At the DFT (r2SCAN) level, Sr2CaAg in Cmcm shows a nearest-neighbour Ca–Ag distance of 3.10 angstrom and a nearest-neighbour Sr–Ag distance of 3.35 angstrom.